First-principles data

| Crystal | System | Method | Remark | Result |
|---|---|---|---|---|
| amorphous Ga-Zn mixed oxide with a molar Ga-to-Zn ratio of 1:2 | Ga atom (neighbours O at 1.83, 1.83, 1.87 and 1.89 Å; nearest metal Ga at 2.93 Å; 4.3 Å from the defect) at an O vacancy with one H 2.9 Å away (charge 0; as H on metal; the missing O was bonded to 1 Ga and 3 Zn; the metals nearest to the vacant site are Zn at 1.7 Å, Zn at 1.9 Å, Ga at 3.4 Å, Zn at 3.4 Å and Ga at 3.6 Å) | r2SCAN meta-GGA | a learned potential made the glass; this form is never the stable one in HSE06 | net s spin on the atom (in its PAW sphere) 0.001 electrons; net p spin on the atom (in its PAW sphere) 0.000 electrons; net d spin on the atom (in its PAW sphere) 0.000 electrons |
| amorphous 3:1:1 indium-gallium-zinc oxide | Ga atom (neighbours O at 1.86, 1.87, 1.88 and 1.89 Å; nearest metal Ga at 2.98 Å; 3.97 Å from the defect) at an O vacancy with one H 3.0 Å away (charge 0; as H on metal; the missing O was bonded to 2 In, 1 Ga and 1 Zn; the metals nearest to the vacant site are In at 2.0 Å, In at 2.1 Å, In at 2.5 Å, Zn at 2.6 Å and Ga at 3.2 Å) | HSE06 on r2SCAN geometries | a learned potential made the glass; this form is never the stable one in HSE06 | net s spin on the atom (in its PAW sphere) 0.003 electrons; net p spin on the atom (in its PAW sphere) 0.004 electrons; net d spin on the atom (in its PAW sphere) 0.001 electrons |
| low-density amorphous InGaZnO4 (5.24 g/cm³) | Ga atom (neighbours O at 1.84, 1.85 and 1.85 Å; H at 1.67 Å; nearest metal Zn at 2.86 Å; 1.67 Å from the defect) at an O vacancy holding one H (charge 0; as H on metal; the missing O was bonded to 2 Ga and 1 Zn; nearest metals Ga at 2.1 Å, Ga at 2.5 Å, Zn at 2.7 Å, Ga at 3.4 Å and In at 3.4 Å) | r2SCAN meta-GGA | a learned potential made the glass; this form is never the stable one in HSE06 | net s spin on the atom (in its PAW sphere) 0.016 electrons; net p spin on the atom (in its PAW sphere) 0.022 electrons; net d spin on the atom (in its PAW sphere) 0.004 electrons |
| amorphous 1:3:6 indium-gallium-zinc oxide | O atom (neighbours Ga at 1.83 Å (which has 4 O), Ga at 2.00 Å (4 O), In at 2.22 Å (6 O); 5.35 Å from the defect) at an O vacancy holding one H (charge 0; as H on metal; the missing O was bonded to 1 Ga and 3 Zn; nearest metals Zn at 1.5 Å, Ga at 2.0 Å, Zn at 2.5 Å, Ga at 3.1 Å and Zn at 3.1 Å) | LAK on r2SCAN geometries | a learned potential made the glass; this form is never the stable one in HSE06 | net s spin on the atom (in its PAW sphere) 0.004 electrons; net p spin on the atom (in its PAW sphere) 0.053 electrons |
| amorphous Ga-Zn mixed oxide with a molar Ga-to-Zn ratio of 2:1 | O atom (neighbours Ga at 1.87 Å (which has 4 O), Zn at 2.02 Å (3 O), Zn at 2.10 Å (4 O), Ga at 2.31 Å (4 O); 2.75 Å from the defect) at an O vacancy holding one H (charge 0; as H on metal; the missing O was bonded to 2 Ga and 1 Zn; nearest metals Zn at 1.7 Å, Ga at 1.8 Å, Ga at 2.2 Å, Zn at 3.8 Å and Zn at 3.8 Å) | HSE06 on r2SCAN geometries | a learned potential made the glass; the structure isn't a minimum in HSE06; it may ionize in a larger cell; this form is never the stable one in HSE06 | net s spin on the atom (in its PAW sphere) 0.013 electrons; net p spin on the atom (in its PAW sphere) 0.041 electrons |
| amorphous In-Ga mixed oxide with a molar In-to-Ga ratio of 1:1 | In atom (neighbours O at 2.04, 2.05, 2.10 and 2.28 Å; nearest metal Ga at 3.07 Å; 2.33 Å from the defect) at an O vacancy with one H 3.4 Å away (charge 0; as H on metal; the missing O was bonded to 3 In and 1 Ga; the metals nearest to the vacant site are In at 1.6 Å, Ga at 2.2 Å, In at 2.3 Å, In at 3.3 Å and Ga at 3.6 Å) | r2SCAN meta-GGA | a learned potential made the glass; this form is never the stable one in HSE06 | net s spin on the atom (in its PAW sphere) 0.025 electrons; net p spin on the atom (in its PAW sphere) 0.034 electrons; net d spin on the atom (in its PAW sphere) 0.013 electrons |
| amorphous In-Zn mixed oxide with a molar In-to-Zn ratio of 2:1 | Zn atom (neighbours O at 1.94, 1.95, 1.99 and 2.00 Å; nearest metal Zn at 2.78 Å; 6.76 Å from the defect) at an O vacancy holding one H (charge 0; as H on metal; the missing O was bonded to 2 In and 2 Zn; nearest metals Zn at 1.8 Å, Zn at 2.1 Å, In at 2.5 Å, In at 2.8 Å and In at 3.1 Å) | HSE06 on r2SCAN geometries | a learned potential made the glass; it may ionize in a larger cell; this form is never the stable one in HSE06 | net s spin on the atom (in its PAW sphere) 0.005 electrons; net p spin on the atom (in its PAW sphere) 0.005 electrons; net d spin on the atom (in its PAW sphere) 0.002 electrons |
| amorphous 2:3:1 indium-gallium-zinc oxide | O atom (neighbours Ga at 1.87 Å (which has 4 O), In at 2.10 Å (4 O), In at 2.25 Å (6 O); 3.1 Å from the defect) at an O vacancy with one H 3.3 Å away (charge 0; as H on metal; the missing O was bonded to 2 In, 1 Ga and 1 Zn; the metals nearest to the vacant site are In at 1.9 Å, In at 2.0 Å, In at 2.6 Å, In at 2.8 Å and Ga at 3.4 Å) | r2SCAN meta-GGA | a learned potential made the glass; this form is never the stable one in HSE06 | net s spin on the atom (in its PAW sphere) 0.008 electrons; net p spin on the atom (in its PAW sphere) 0.084 electrons |
| amorphous 2:1:3 indium-gallium-zinc oxide | In atom (neighbours O at 2.06, 2.07, 2.12, 2.28 and 2.51 Å; nearest metal Ga at 2.90 Å; 4.53 Å from the defect) at an O vacancy with one H 2.9 Å away (charge 0; as H on metal; the missing O was bonded to 3 In; the metals nearest to the vacant site are In at 2.1 Å, In at 2.5 Å, In at 2.6 Å, Ga at 2.7 Å and Ga at 3.1 Å) | LAK on r2SCAN geometries | a learned potential made the glass; the structure isn't a minimum in HSE06; it may ionize in a larger cell; this form is never the stable one in HSE06 | net s spin on the atom (in its PAW sphere) 0.002 electrons; net p spin on the atom (in its PAW sphere) 0.000 electrons; net d spin on the atom (in its PAW sphere) 0.000 electrons |
| amorphous In-Ga mixed oxide with a molar In-to-Ga ratio of 1:5 | H atom (neighbours Ga at 1.72 Å (which has 4 O), In at 1.84 Å (4 O); nearest O at 2.38 and 2.42 Å) at an O vacancy with one H 3.9 Å away (charge 0; as H on metal; the missing O was bonded to 1 In and 2 Ga; the metals nearest to the vacant site are Ga at 1.8 Å, In at 1.8 Å, Ga at 2.3 Å, In at 3.3 Å and Ga at 3.5 Å) | r2SCAN meta-GGA | a learned potential made the glass; this form is never the stable one in HSE06 | net s spin on the atom (in its PAW sphere) 0.001 electrons |
| amorphous 4:1:1 indium-gallium-zinc oxide | In atom (neighbours O at 2.04, 2.08, 2.15, 2.17 and 2.19 Å; nearest metal Ga at 2.99 Å; 4.38 Å from the defect) at an O vacancy with one H 3.5 Å away (charge 0; as H on metal; the missing O was bonded to 2 In, 1 Ga and 1 Zn; the metals nearest to the vacant site are Zn at 1.9 Å, In at 1.9 Å, Zn at 2.7 Å, In at 2.7 Å and In at 3.5 Å) | r2SCAN meta-GGA | a learned potential made the glass; it may ionize in a larger cell; this form is never the stable one in HSE06 | net s spin on the atom (in its PAW sphere) 0.002 electrons; net p spin on the atom (in its PAW sphere) 0.001 electrons; net d spin on the atom (in its PAW sphere) 0.000 electrons |
| amorphous Ga-Zn oxide (Ga:Zn = 5:1) | O atom (neighbours Ga at 1.89 Å (which has 4 O), Ga at 1.94 Å (4 O), Zn at 2.01 Å (4 O); 2.6 Å from the defect) at an O vacancy with one H 2.3 Å away (charge 0; as H on metal; the missing O was bonded to 3 Ga; the metals nearest to the vacant site are Ga at 1.6 Å, Ga at 1.7 Å, Ga at 1.9 Å, Zn at 3.2 Å and Ga at 3.3 Å) | HSE06 on r2SCAN geometries | a learned potential made the glass; this form is never the stable one in HSE06 | net s spin on the atom (in its PAW sphere) 0.022 electrons; net p spin on the atom (in its PAW sphere) 0.080 electrons |
| amorphous 3:2:1 indium-gallium-zinc oxide | In atom (neighbours O at 2.13, 2.14, 2.15 and 2.21 Å; nearest metal Zn at 3.13 Å; 2.16 Å from the defect) with the most spin in its sphere at an O vacancy with one H 3.1 Å away (charge 0; as H on metal; the missing O was bonded to 2 In and 2 Ga; the metals nearest to the vacant site are Zn at 2.2 Å, In at 2.2 Å, In at 2.3 Å, In at 2.5 Å and Ga at 3.6 Å) | HSE06 on r2SCAN geometries | a learned potential made the glass; it may ionize in a larger cell; this form is never the stable one in HSE06 | net s spin on the atom (in its PAW sphere) 0.128 electrons; net p spin on the atom (in its PAW sphere) 0.056 electrons; net d spin on the atom (in its PAW sphere) 0.007 electrons |
| amorphous 2:1:2 indium-gallium-zinc oxide | In atom (neighbours O at 2.06, 2.11, 2.19, 2.26, 2.29 and 2.49 Å; nearest metal Ga at 2.86 Å; 5.68 Å from the defect) at an O vacancy holding one H (charge 0; as H on metal; the missing O was bonded to 2 In and 1 Zn; nearest metals Zn at 1.8 Å, In at 2.2 Å, In at 2.3 Å, Zn at 2.9 Å and Ga at 3.5 Å) | HSE06 on r2SCAN geometries | a learned potential made the glass; it may ionize in a larger cell; this form is never the stable one in HSE06 | net s spin on the atom (in its PAW sphere) 0.007 electrons; net p spin on the atom (in its PAW sphere) 0.004 electrons; net d spin on the atom (in its PAW sphere) 0.001 electrons |
| amorphous Ga-Zn oxide (Ga:Zn = 1:1) | Ga atom (neighbours O at 1.83, 1.84 and 1.85 Å; H at 1.66 Å; nearest metal Ga at 3.05 Å; 1.66 Å from the defect) at an O vacancy holding one H (charge 0; as H on metal; the missing O was bonded to 3 Ga; nearest metals Ga at 1.6 Å, Ga at 2.0 Å, Ga at 2.1 Å, Zn at 3.2 Å and Zn at 3.3 Å) | LAK on r2SCAN geometries | a learned potential made the glass; it may ionize in a larger cell; this form is never the stable one in HSE06 | net s spin on the atom (in its PAW sphere) 0.033 electrons; net p spin on the atom (in its PAW sphere) 0.050 electrons; net d spin on the atom (in its PAW sphere) 0.010 electrons |
| amorphous Ga-Zn mixed oxide with a molar Ga-to-Zn ratio of 1:5 | Zn atom (neighbours O at 1.93, 1.96 and 1.98 Å; H at 1.76 Å; nearest metal Ga at 2.97 Å; 1.76 Å from the defect) at an O vacancy holding one H (charge 0; as H on metal; the missing O was bonded to 2 Ga and 1 Zn; nearest metals Ga at 1.8 Å, Ga at 1.8 Å, Zn at 1.9 Å, Zn at 3.3 Å and Zn at 3.4 Å) | r2SCAN meta-GGA | a learned potential made the glass; it may ionize in a larger cell; this form is never the stable one in HSE06 | net s spin on the atom (in its PAW sphere) -0.002 electrons; net p spin on the atom (in its PAW sphere) 0.001 electrons; net d spin on the atom (in its PAW sphere) 0.009 electrons |